DFT results

- reaction cyclo[C(CF3)CHC(CF3)OSiO]* → SiOC(CF3)(CHC(CF3)(O))* on Rh(211): harmonic transition-state theory on optB88-vdW//rev-vdW-DF2 (remark: the same calculation in rev-vdW-DF2 missed its lab check on barriers) log10(kf/s⁻¹) at 200 °C 7.0, log10(kf/s⁻¹) at 300 °C 8.0, log10(kf/s⁻¹) at 400 °C 8.7, log10 of the reverse rate coefficient in s⁻¹ at 300 °C 8.9
- reaction Sc(Cp)* → Sc(cyclo[CCHCHCHCH])* + H* on Al/Sc-terminated Al3Sc(111): harmonic transition-state theory on r2SCAN+rVV10//rev-vdW-DF2 (remark: the same calculation in rev-vdW-DF2 missed its lab check on barriers) log10(kf/s⁻¹) at 200 °C 1.0, log10(kf/s⁻¹) at 300 °C 3.0, log10(kf/s⁻¹) at 400 °C 4.5, log10 of the reverse rate coefficient in s⁻¹ per surface site at 300 °C, for unit coverages of the reacting species 4.0
- elementary step CH2CCCCH* + O* → CHCCCCH* + OH* on Mo(110): harmonic transition-state theory on RPBE//rev-vdW-DF2 common logarithm of the rate constant of the forward reaction in s⁻¹ per site, at 200 °C and unit coverages -3.2, common logarithm of the rate constant of the forward reaction in s⁻¹ per site, at 300 °C and unit coverages -0.4, common logarithm of the rate constant of the forward reaction in s⁻¹ per site, at 400 °C and unit coverages 1.5, log10 of the reverse rate coefficient in s⁻¹ per surface site at 300 °C, for unit coverages of the reacting species 6.5
- the reaction MoI4* + SiCl3* → MoI3* + SiCl3I* on Si-terminated tetragonal MoSi2(112): harmonic transition-state theory on rev-vdW-DF2 (remark: this method missed its lab check on barriers; the surface itself rearranges; only an estimate, as no saddle converged) common logarithm of the rate constant of the forward reaction in s⁻¹ per site, at 200 °C and unit coverages 0.3, common logarithm of the rate constant of the forward reaction in s⁻¹ per site, at 300 °C and unit coverages 2.4, common logarithm of the rate constant of the forward reaction in s⁻¹ per site, at 400 °C and unit coverages 3.9, log10 of the reverse rate coefficient in s⁻¹ per surface site at 300 °C, for unit coverages of the reacting species -0.3
- WOCl(a) → WCl(a) + O(a) on the W(110) facet: harmonic transition-state theory on r2SCAN+rVV10//rev-vdW-DF2 (remark: the same calculation in rev-vdW-DF2 missed its lab check on barriers) log10(kf/s⁻¹) at 200 °C 3.9, log10(kf/s⁻¹) at 300 °C 5.6, log10(kf/s⁻¹) at 400 °C 6.7, log10 of the reverse rate coefficient in s⁻¹ per surface site at 300 °C, for unit coverages of the reacting species 4.2
- reaction CH2C(CH)C(CH2)CH2* → CH2C(CH2)C(CH)CH* + H* on Ru/Si-terminated CsCl-type RuSi(110): harmonic transition-state theory on r2SCAN+rVV10//rev-vdW-DF2 (remark: the same calculation in rev-vdW-DF2 missed its lab check on barriers) log10(kf/s⁻¹) at 200 °C 6.4, log10(kf/s⁻¹) at 300 °C 7.6, log10(kf/s⁻¹) at 400 °C 8.4
- the reaction SiH3I* → SiH3* + I* on Si-terminated Mo3Si(110): harmonic transition-state theory on RPBE//rev-vdW-DF2 (remark: it probably has a faster way to split) log10(kf/s⁻¹) at 200 °C 11.3, log10(kf/s⁻¹) at 300 °C 11.5, log10(kf/s⁻¹) at 400 °C 11.7, log10 of the reverse rate coefficient in s⁻¹ per surface site at 300 °C, for unit coverages of the reacting species 10.1, log10 of the reaction probability per incident gas molecule at 300 °C 0.0
- H loss from adsorbed CH3NCH2 to give CH3NCH* and H* on β-Mo2N(001) with Mo/N termination: harmonic transition-state theory on optB88-vdW//rev-vdW-DF2 (remark: the same calculation in rev-vdW-DF2 missed its lab check on barriers) log10(kf/s⁻¹) at 200 °C 9.9, log10(kf/s⁻¹) at 300 °C 10.5, log10(kf/s⁻¹) at 400 °C 10.9, log10 of the reverse rate coefficient in s⁻¹ per surface site at 300 °C, for unit coverages of the reacting species 8.9, log10 of the reaction probability per incident gas molecule at 300 °C 0.0